Calculated properties

DSH predicts that rhombohedral Mg2CdHg4S7 (space group R3m) (+1% (0001) biaxial strain) has a calculated band gap of 1.41 eV. mBJ gives triclinic Ga6AsP3Sb2 (space group P1) a calculated band gap of 1.36 eV. HSE06 gives trigonal RbCdBiF6 (space group P312) a calculated band gap of 5.97 eV. HISS predicts that tetragonal AcAgOSe (space group P4/nmm) has a calculated band gap of 2.40 eV. HSE06 gives YGaH6 (space group R-3m) (-1% biaxial strain in the (0001) plane) a calculated band gap of 0.00 eV. LDA gives monoclinic MgBe2SeS2 (space group Cc) (uniaxial strain ε = +1.2% along [001]) a calculated band gap of 2.75 eV. evGW@r2SCAN gives monoclinic HgBeZn2S2Se2 (space group P2) (shear strain of +3% between the [001] and [010] directions) a calculated band gap of 2.42 eV. rVV10 predicts that CaCo2Si2 (space group I4/mmm) has a calculated band gap of 0.00 eV. HSE06 gives ZrSi2C3 (space group Imm2) a calculated band gap of 1.13 eV. AM05 predicts that Au2CuSi (space group P4/mmm) has a calculated band gap of 0.00 eV. vdW-DF-cx predicts that orthorhombic W2IrPt (space group Pmmm) has a calculated band gap of 0.00 eV. mBEEF predicts that tetragonal MgCd2Be2Te5 (space group I-4m2) (shear strain of +3.38% between the [001] and [110] directions) has a calculated band gap of 2.14 eV.